First-principles data

crystal  symmetry  case  method  remark  result
gas-phase reaction Mo(cyclo[CH2CHCHCHCHCHCH])(CO)2 + SiH(OSiH3)3 → MoH(cyclo[CH2CHCHCHCHCHCH])(Si(OSiH3)3)(CO)2  -  second reactant: a molecular model of a hydride; surface modeled: silica  ωB97X-D3(BJ)  the bond is only partly broken in the product  entropy of reaction at 298 K and 1 bar -210.6 J/(mol K); ZPE contribution to the enthalpy of reaction 5.8 kJ mol⁻¹
clean InN(10-10)  -  reaction Mg(C5H5)2(g) → MgC5H5* + C5H5* (dissociative adsorption; MgC5H5 goes to the N atom and C5H5 to the In atom) at two bonded surface atoms (bare In and bare N), 1.61 nm² cell  transition-state theory on HSE06-D3(BJ)//r2SCAN+rVV10  r2SCAN+rVV10 missed its lab check on barriers; a higher saddle may lie on the way; the saddle covers only a later part of the step; the saddle may be that of another motion  decadic logarithm of the kinetic constant in 1/s for an intermediate crossing the barrier at 400 °C 6.3; decadic logarithm of the kinetic constant in 1/s for an intermediate crossing the barrier at 550 °C 7.5; decadic logarithm of the kinetic constant in 1/s for an intermediate crossing the barrier at 700 °C 8.4
surface reaction NH₃_ads → NH₂_ads + H_ads on Mo(110) with 1.8 × 10¹⁴ cm⁻² of preadsorbed CH₂CHCH₂  -  slab cell with a surface area of 1.12 nm²  harmonic transition-state theory on r2SCAN+rVV10//rev-vdW-DF2  the same calculation in rev-vdW-DF2 missed its lab check on clean surfaces' barriers; any barrier to entering the layer is left out  log10 of the reactive sticking probability at 300 °C, assuming no blocking by the layer 0.0
CF₃COOH adsorbed on a bare RuO₂(110) slab  -  coverage 0.85 per nm², reacted: split into C2O2F3 (on Ru) and H (on O), 1 O-H bond opened  vdW-DF2  the same calculation in r2SCAN+rVV10 missed its lab check; other products may be lower  reactive adsorption energy relative to the gas-phase molecule (negative = exothermic) -2.40 eV
Cu₂O(100) with 5.6 bridging OH/nm² (model of native copper oxide)  -  reaction Ru(EtCp)(NC4H4) → Ru(NC4H4)* + EtCp* (Ru(EtCp)(NC4H4) = (ethylcyclopentadienyl)(pyrrolyl)ruthenium), in-plane cell area 1.43 nm²  optB88-vdW//r2SCAN+rVV10  r2SCAN+rVV10 missed its lab check on barriers  activation barrier from the adsorbed state 3.44 eV; ΔE_TS (vs. separated reactants) 2.22 eV
amorphous indium zinc oxide with an atomic In:Zn ratio of 1:3  -  Zn atom (bonded to 4 O; 3.27 Å from the defect) at interstitial H (charge -1; as a hydroxyl; nearest metals In at 2.3 Å, Zn at 2.4 Å, Zn at 2.6 Å, In at 2.7 Å and Zn at 2.7 Å)  DFT-r2SCAN  such values missed their lab check; a learned potential made the glass; it may ionize in a larger cell; metals trap two of the electrons, and in HSE06 such forms are almost never as stable as charge +1  ⁶⁷Zn quadrupolar coupling constant C_Q -14.3 MHz; η (EFG) 0.85
zinc-blende BP  F-43m  interstitial Cr, neutral, 1e20 defects/cm³, 300 K, relaxation-time approximation  PBEsol (partly with r2SCAN force constants) + T-matrix and Boltzmann transport  the same calculation in r2SCAN missed its lab check; from a small supercell, whose images affect the defect strongly  ν at 50% cumulative κ_L 3.2 THz; phonon mean free path (MFP) at which cumulative κ reaches 50% of the total 890 nm
Al-doped Si₃Ge (P-4m2, 1.5×10²¹ cm⁻³, 4.17% of Si sites substituted)  -  ordered alloy, periodic array of neutral dopants, site beside 2 Si and 2 Ge, at the undoped r2SCAN lattice, site symmetry mm2, no spin-orbit coupling  DFT-r2SCAN  not checked against measurements; another form is close in energy, and other methods may prefer it  depth of E_F below the valence-band edge for rigid undoped-host bands with the same hole count 0.430 eV; N(E_F) of the undoped host with rigid bands at the same hole concentration 5.9e+21 per eV per cm³
gallium phosphide  -  C at an interstitial site (Cᵢ)  DFT-r2SCAN  this charge state isn't settled  Bader charge of the C atom in charge state 0 -1.61 e
In₂O₃ bulk  Ia-3  etch reaction 1/2 In2O3(s) + 3 Hacac(g) → In(acac)3(g) + 1.5 H2O(g)  ωB97M-V//r2SCAN+rVV10  only r2SCAN+rVV10 has a lab check's verdict  overall reaction energy per atom removed -0.02 eV
α-cristobalite SiO₂(101) surface with a single-silanol density of 4.9 nm⁻²  -  reaction O-HfCl3* + OH → O-HfCl2(OH)* + Cl (ligand's substitution by a radical; following O-H* + HfCl4 → O-HfCl3* + HCl; the grafted Hf is bonded to one O and one OH of the surface), in-plane supercell area 1.63 nm²  r2SCAN+rVV10  an electron probably moves on adsorption; the saddle may be that of another motion; the surface has already gained unpaired spins  ZPE contribution to the surface reaction barrier E_a, referenced to the adsorbed reactant 0.01 eV
amorphous InGaZnO4 (cooled at 3 K/ps)  -  O atom (bonded to 1 In, 1 Ga and 1 Zn; 3.27 Å from the defect) (the higher in shift of 2 such) at an O vacancy (charge 0; the missing O was bonded to 1 In, 1 Ga and 2 Zn; nearest metals Zn at 1.4 Å, Zn at 1.7 Å, In at 2.3 Å, Ga at 2.7 Å and Ga at 3.1 Å)  DFT-r2SCAN  not checked against measurements; a learned potential made the glass; includes a lasting rearrangement of the glass; with the core hole its sign may differ  O 1s binding energy shift in the initial-state approximation, relative to the O mean in the pristine film -0.43 eV; initial-state ΔBE(O 1s) vs. the same atom without the defect -0.14 eV